Calculated properties

crystal, system, theory, remark, longest Al-H bond length in the adsorbate [Å]
AlH3(N(CH3)3) adsorbed on Al/Co-terminated CoAl(110) precovered with 6.6 CO per nm², lateral cell area: 0.91 nm², rev-vdW-DF2, -, 1.78
AlH3(N(CH3)3) adsorbed on Al-terminated Al3Ta(110) precovered with 7.2 Cl per nm², lateral cell area: 1.4 nm², rev-vdW-DF2, the surface itself rearranges; an adsorbed state may be short-lived; the layer has a lower arrangement that the search missed; may include a further rebuilding of the surface, 1.81